Crystal & Space group & Method & ΔEf [eV atom⁻¹] \\
\hline
Mg5S4Te & I-4m2 & PBEsol+D3 & -1.34 \\